r2SCAN+rVV10//rev-vdW-DF2 run on cyclo[CCCH(O)CHCHCH]* → CCHCHCHCH(C)O* on Ru(10-15) (remark: not checked against measurements) finished: reaction energy E_rxn, non-interacting separate adsorbates = -0.45 eV